Within DFT (LDA), a (110) slab of La1 Ni1 Si2 in Cmcm (spin-unpolarized) is found to have an E_vac − E_F of 3.06 eV.